Crystal	Case	Theory	Remark	Result
molecular O2 interstitial defect in amorphous InGaO (In/Ga = 3/1)	at a site beside a void where it rests at charge 0 as a triplet O2 molecule, O–In bonds of 2.36 Å and 2.50 Å, Fermi level at the conduction band minimum, against O2 gas	DD-PBE0	a learned potential made the glass; not checked against measurements, and a related check on crystals missed; without dispersion; one site in one model; includes a lasting rearrangement of the glass	defect formation energy E^f[X^q] for q = -1 0.00 eV; defect formation energy E^f[X^q] for q = -2 -0.60 eV
O vacancy near the interface of HfO2/SiO2 on Si(001)	0.1 Å into the amorphous HfO2 from interface 3, the second interface of SiO2 with HfO2, at a site bonded to 2 Hf + 1 Si, Fermi level at the VBM of Si, against O2 molecules	HISS	one site in one model; not checked against measurements	E^f (q = +1) 6.75 eV; E^f (q = 0) 5.92 eV